DFT results

DFT (r2SCAN) run on CoAgSnGe2 (space group P-421m) finished: total magnetic moment per atom = 0.00 μB/atom
DFT (r2SCAN) run on LiCo2Rh (space group P3m1) (remark: the magnetic order is undecided) finished: total magnetic moment per atom = 1.03 μB/atom
DFT (r2SCAN) run on SrInAlO4 (space group P2_1/m) finished: total magnetic moment per atom = 0.00 μB/atom
DFT (r2SCAN) run on Hf2NbFe (space group P4/nmm) finished: total magnetic moment per atom = 0.00 μB/atom
r2SCAN+rVV10 run on Ga(CO3)F (space group P-1) finished: total magnetic moment per atom = 0.00 μB/atom
r2SCAN+rVV10 run on B34O9S28 (space group P3) finished: total magnetic moment per atom = 0.00 μB/atom
DFT (r2SCAN) run on ScFe6Ga6 (space group Immm) finished: total magnetic moment per atom = 1.00 μB/atom
DFT (r2SCAN) run on V3GaC2 (space group P6_3/mmc) finished: total magnetic moment per atom = 0.00 μB/atom